Simulation summary

When a neutral vacancy on the Zn sublattice (site 4 of 4) in Hf3CuZn8 in Cm (36-atom supercell, referenced to the pure elements) is calculated with DFT (r2SCAN), the E_f is 1.00 eV.